Calculated properties

When a normal As-As bond with an extra H atom near the Al2O3/GaAs(001) interface with As termination (d = 1.0 Å into GaAs, interface 1: upper As-term. GaAs(001)/Al2O3) is calculated with HSE06 (remark: one site in one model; not checked against measurements), the energy required to remove the H atom to a free neutral atom at fixed defect charge 0 is 1.51 eV, the energy required to remove the H atom to a free neutral atom at fixed defect charge -1 is 2.87 eV, the E_bind(H) (isolated-atom reference, exothermic positive, E_F at midgap of GaAs) is 1.96 eV and the hydrogen binding energy referenced to the isolated atom in the n-type limit (Fermi energy at the CBM of GaAs, positive if favorable) is 2.58 eV.
When an interfacial N dangling bond backed by three Ga, with Cl added, in Si3N4 on the polar faces of Al0.25Ga0.75N (interface 2 (Si3N4 on N-polar Al0.25Ga0.75N(000-1)), 1.0 Å into the Al0.25Ga0.75N) is calculated with r²SCAN (remark: one site in one model; a lower structure may be missing; the passivant also bonds to other atoms; the passivant doesn't stay bonded at the defect; the defect moves or rebonds away from this site; the same calculation in HSE06 missed its lab check), the E(0/-2) − E_V, with E_V of Al0.25Ga0.75N is 1.39 eV.
We ran transition-state theory with Eckart tunneling on PW6B95-D3(BJ)//ωB97X-D3(BJ) (ωB97X-V for some structures) on WOF4 + SiH2Cl2 → WO(SiHCl2)F3 + HF (silylation, gas phase) (remark: not checked against measurements) and found that its log10(k_∞/cm³ molecule⁻¹ s⁻¹) at 100 °C is -41.9, its log10(k_∞/cm³ molecule⁻¹ s⁻¹) at 200 °C is -36.1, its log10(k_∞/cm³ molecule⁻¹ s⁻¹) at 300 °C is -32.3 and its log10(k_∞/cm³ molecule⁻¹ s⁻¹) at 400 °C is -29.5.
When iodine-doped SnO2 (space group P42/mnm) with 3.12% of the oxygen substituted (1.7×10²¹ dopant atoms/cm³) (periodic neutral doping, host r2SCAN lattice, single mirror plane at the site, without spin-orbit coupling) is calculated with TASK on r2SCAN geometries (remark: the same calculation in HSE06 missed its lab check; the host is distorted throughout the cell; another form is close in energy, and other methods may prefer it), the absorption-edge blueshift of the pristine host in the rigid-band approximation (RBA) at equivalent electron doping is 1.736 eV, the m*_e,opt of the undoped host in the RBA at matched carrier density is 0.458 m0 and the unscreened plasmon energy of the undoped host at matched electron density in the rigid-band approximation (RBA) is 2.28 eV.
We ran r2SCAN+rVV10 on the reaction O-Ti(OiPr)3* + H2O → O-Ti(OH)(OiPr)2* + iPrOH (co-reactant's ligand exchange; following O-H* + Ti(OiPr)4 → O-Ti(OiPr)3* + iPrOH; the grafted Ti is bonded to two O of the surface) on hydroxylated monoclinic HfO2(-111) with 2.3×10¹⁴ cm⁻² terminal and 2.3×10¹⁴ cm⁻² bridging OH groups (surface cell area 1.31 nm²) and found that its zero-point energy correction to the activation energy from the adsorbed state is -0.11 eV, its ZPE(TS) − ZPE(separated reactants) is 0.01 eV, its zero-point correction to E_ads before reaction is 0.12 eV and its zero-point vibrational contribution to the energy of reaction, from isolated reactants to isolated products is 0.05 eV.
We ran r2SCAN on HSE06 geometries on a defect pair of C on the Si site and a Si-site vacancy (C_Si–V_Si) in 3C-carborundum (3C polytype, charge -1, spin 3/2, about Cs symmetry, nucleus: C with 1 C at 1.57 Å and 2 Si at 1.89 Å, with the most spin) (remark: in a test radical the isotropic part was over 25% off the all-electron value) and found that its isotropic ¹³C hyperfine coupling constant is 61.7 MHz and its ¹³C anisotropic hyperfine parameter b (A∥ = a + 2b) is 22.3 MHz.
When CH2NH2* dissociating to CH2NH* + H* on Al/Cu-terminated θ-CuAl2(101) is calculated with r2SCAN+rVV10//rev-vdW-DF2 (remark: not checked against measurements), the reaction energy for separately adsorbed reactants and products is -0.14 eV.
We ran HSE06 on Ir at the Ga position (Ir_Ga) in indium gallium zinc oxide (space group P2/m, monoclinic) (Ga and Zn ordered in rows, charge 0, spin 1, about Cs symmetry, nucleus: In with 6 O at 2.16 to 2.25 Å, 3.72 Å from the atom with the most spin) (remark: the isotropic part lacks core polarization) and found that its smallest-magnitude principal component of the indium-115 hyperfine interaction is 2.53 MHz, its intermediate-magnitude principal value of the ¹¹⁵In hyperfine tensor is 2.59 MHz and its A(¹¹⁵In) principal value (largest in magnitude) is 3.86 MHz.
When the reaction Rh(acac)(cod)* → Rh(acac)* + cod* on Rh(111) precovered with 4.5 C2H5 per nm² (1.57 nm² cell, acac: acetylacetonate, cod: 1,5-cyclooctadiene) is calculated with harmonic transition-state theory on r2SCAN+rVV10//rev-vdW-DF2 (remark: the same calculation in rev-vdW-DF2 missed its lab check on clean surfaces' barriers; the slab's lower magnetic state isn't used; may be too fast, as any rise to the separated fragments isn't counted), the log10 of the forward rate coefficient in s⁻¹ at 200 °C is -13.1, the log10 of the forward rate coefficient in s⁻¹ at 300 °C is -8.4, the log10 of the forward rate coefficient in s⁻¹ at 400 °C is -5.1 and the base-10 logarithm of the reaction probability per incident gas molecule at 300 °C, if not blocked by the layer is -18.1.
We ran HSE06 on a defect pair of a Zn substitutional and a C interstitial defect (Zn_Si–C_i) in diamond cubic elemental silicon (total magnetic moment 0 μB for q = 0 and 1 μB for q = -1, metastable configuration at q = 0) (remark: the same atoms are lower as another defect; such energies were too low in their lab check) and found that its vertical optical emission energy, conduction band to defect, charge 0 before capture is 0.51 eV, its vertical photoionisation energy for electron release from charge state -1 is 0.65 eV, its photon energy of vertical emission on hole capture at charge -1, if radiative is 0.49 eV and its vertical photoionization energy for hole emission from charge state 0 is 0.63 eV.
When Si–N bond cleavage in SiF3-NHSiH3 (silicon nitride cluster model) via acid hydrolysis with aqueous H3O⁺ (6 extra explicit H2O, [etchant] = 1 M, associative pathway) is calculated with ωB97M-V/C-PCM//B3LYP-D4 (remark: this method missed its lab check), the relative free energy ΔG of the adduct INT3 at 25 °C with the separated reactants as reference is 2.0 kJ/mol and the Gibbs free energy of the product complex relative to the separated reactants at 25 °C is -37.9 kJ/mol.
We ran rev-vdW-DF2 on F2 on the clean Ti-terminated TiN(111) surface (coverage 1.08 per nm², reacted: split into 2 × F (on Ti), 1 F-F bond opened) (remark: the program warned about an electronic state) and found that its d_min(F_ads-Ti_surf) is 2.12 Å.